Simulation summary

We ran r2SCAN meta-GGA on Mo at the Rh(111)/TiN(111) coincidence interface with N-terminated TiN (interfacial solute density of one atom per 1.00 nm², 16:13 surface cells in coincidence at 13.9°, TiN side strained by -0.4% and -0.4%) (remark: not checked against measurements; an idealized interface, with no sites tried inside the TiN) and found that its E_seg,min (from a bulk Rh substitutional site, negative if bound) is -0.47 eV.

We ran rev-vdW-DF2 on a 3-layer stack of WSi2N4 in AbBcBbA BcCaCcB AbBcBbA stacking (sites lettered from the bottom, anions in capitals) (remark: not checked against measurements; this method probably binds layers somewhat too strongly) and found that its interlayer binding energy Eb per interface is 23.54 meV/Å².

When the band of the bend of SiH bonded to three Si (4 modes per cell) at the reacting site after the step PH3(g) → PH2* + H* (at two bonded surface atoms (bare Ge and bare Ge)) on otherwise H-passivated (110) surface of Si (cell area 1.3 nm²) is calculated with rev-vdW-DF2 (remark: the product may have lower forms), the intensity-weighted ⟨ν̃_harm⟩ is 608 1/cm.

We ran r2SCAN on HSE06 geometries on a pair made of Sn incorporated on the Hf sublattice and W incorporated on the Hf sublattice in monoclinic HfO2 (charge 0, spin 1, about C1 symmetry, nucleus: Hf with 7 O at 2.04 to 2.25 Å, 3.41 Å from the atom with the most spin) (remark: hardly checked against measurements for such a metal; the isotropic part lacks core polarization) and found that its isotropic component of the ¹⁷⁷Hf hyperfine tensor is 5.86 MHz and its ¹⁷⁷Hf dipolar HFC A_dip (A∥ = A_iso + 2A_dip) is 0.19 MHz.

When interstitial oxygen close to the interface between Al2O3 and GaN(0001) (3.8 Å into the amorphous Al2O3 from interface 1, the Ga face, (0001), of GaN against Al2O3, bonded to 2 Al + 1 Ga at charge 0, bonded to 2 Al + 1 Ga at charge -2) is calculated with TASK (remark: one site in one model; includes a wider rearrangement of the stack; the defect moves or rebonds away from this site; the same calculation in HSE06 missed its lab check), the Et − Ev (0/-2), GaN is 0.25 eV.

When a Ga atom (bonded to 5 O at 1.84 to 2.05 Å) in amorphous In-Ga oxide (In:Ga = 1:1) (defect-free, quenched sample 6) is calculated with r2SCAN with semicore states (remark: such values missed their lab check; a learned potential made the glass), the ⁷¹Ga QCC (C_Q) is 11.8 MHz.

When the band of the symmetric N-H stretch of weakly hydrogen-bonded NH2 bonded to Hf and Si (one mode per cell) at the reacting site before the step N-HfCl3* + N2H4 → N-HfCl2(NHNH2)* + HCl (earlier: HfCl4 binds at N-H and loses Cl as HCl) on (0001) surface of β-Si3N4 bearing 6.0 NH2 and 6.0 NH per square nanometer (cell area 1.5 nm²) is calculated with rev-vdW-DF2, the mean internuclear distance r of the bonds taking part in the stretch is 1.024 Å.

When F absorbed interstitially beneath the Ni-terminated (100) surface of δ-phase Ni2Si (axis order b < a < c, 1.9 nm⁻² of F, most stable site (depth ≤ 2.15 Å)) is calculated with BEEF-vdW on rescaled rev-vdW-DF2 geometries (remark: the same calculation in rev-vdW-DF2 missed its lab check on pure metals), the energy relative to adsorbed F is 3.39 eV.

When an O atom (bonded to 2 In and 1 Ga; 3.34 Å from the defect) at an O vacancy (charge +2; the missing O was bonded to 3 Ga; nearest metals Ga at 2.1 Å, Ga at 2.4 Å, Ga at 2.5 Å, In at 3.2 Å and Ga at 3.3 Å) in a-In-Ga-O (cation ratio In:Ga = 1:2) is calculated with LAK on r2SCAN geometries (remark: such values missed their lab check; a learned potential made the glass), the electric quadrupole coupling constant C_Q of the O-17 nucleus is 4.72 MHz.

We ran r2SCAN+rVV10 on rev-vdW-DF2 geometries on an ordered monolayer of the carboxylic acid C8H8O2 (R-COOH → RCOO* + ½ H2, R = benzyl) on unmodified ruthenium (0001) (packing density 4.54 molecules/nm², 2 per supercell) (remark: not checked against measurements) and found that its energy of reaction per attached molecule starting from the unfunctionalised substrate and the gas (negative if downhill) is -1.89 eV and its substrate workfunction (WF) before SAM deposition is 5.16 eV.

We ran HSE06 hybrid DFT on Zn_Si near the a-SiO2/a-InGaZnO4 interface (model 2) (at a depth of 0.9 Å in amorphous SiO2 from interface 2, 4-fold coordinated by O) (remark: one site in one model) and found that its M_tot (spin) for charge state -2 is 0.00 μB, its shortest bond length of the Zn atom, to O, charge state -2 is 1.862 Å and its IAO charge on the zinc atom (q = -2) is 1.52 e.

When an ordered monolayer of the silanetriol C10H7F17O3Si (O-H* + R-Si(OH)3 → O-Si(OH)2R* + H2O, R = 1H,1H,2H,2H-perfluorodecyl) on 4H-SiC (0001) bearing a single OH on each uppermost Si atom (packing density 3.05 molecules/nm², 1 per supercell) is calculated with rev-vdW-DF2 (remark: this kind of calculation missed its lab check; on the hexagonally stacked one of this polytype's two terraces; the silanes aren't cross-linked; the reference surface relaxed to a lower form), the monolayer thickness (top atom of the uncoated surface to top atom of the molecules, excluding H) is 13.7 Å.